DFT (r2SCAN) gives Li at the Σ5 (210)[001] symmetric tilt grain boundary in bcc Mo (substituting for Mo 2.4 Å from the boundary plane, one solute atom per 0.89 nm²) (remark: this method missed its lab check) a segregation energy relative to a substitutional site in bulk Mo (negative = favorable segregation) of -0.36 eV.